{"compound": "hexagonal Ni₂SbTe", "space_group": "P6̄m2, #187", "method": "DFT (LDA)", "G [GPa]": 52, "elastic modulus (E) [GPa]": 139}
{"compound": "orthorhombic Ni₄B₃", "space_group": "Pnma, #62", "method": "DFT-PBEsol", "G [GPa]": 119, "elastic modulus (E) [GPa]": 312}
{"compound": "orthorhombic Ca₃PdGe₃", "space_group": "Cmcm, #63", "method": "r²SCAN+rVV10", "G [GPa]": 39, "elastic modulus (E) [GPa]": 98}
{"compound": "monoclinic LiCaAlN₂", "space_group": "P2₁/c, #14", "method": "DFT-r2SCAN", "G [GPa]": 97, "elastic modulus (E) [GPa]": 228}
{"compound": "tetragonal Ga₄SnSb₂Se", "space_group": "I4̄2m, #121", "method": "r²SCAN+rVV10", "G [GPa]": 31, "elastic modulus (E) [GPa]": 79}
{"compound": "monoclinic CuP₂", "space_group": "P2₁/c, #14", "method": "DFT-r2SCAN", "G [GPa]": 59, "elastic modulus (E) [GPa]": 147}
{"compound": "Pt4Cu3Sb", "space_group": "I4/mmm", "method": "DFT-r2SCAN", "G [GPa]": 59, "elastic modulus (E) [GPa]": 162}
{"compound": "tetragonal Ti₈Sn", "space_group": "I4/mmm, #139", "method": "r²SCAN+rVV10", "G [GPa]": 48, "elastic modulus (E) [GPa]": 126}